A neutral Ni vacancy in Pd2Ni (I4/mmm) (27-atom cell) was studied in r2SCAN+rVV10 (remark: doubtful), where its total spin moment ms of the cell equals 13.85 Bohr magnetons.